Crystal, Symmetry, Functional, Remark, Mean distance from the Sb site to its 8 nearest neighbours [Å]
AuCoSb4, C2/m, rev-vdW-DF2, -, 3.017
Sb2FeNiS2, Pm, DFT-PBE, doubtful, 2.903